Calculated properties

MACE-MPA-0 (machine-learned potential) predicts that γ′-NbCo<sub>3</sub> has a volume per atom of 12.2 A^3/atom.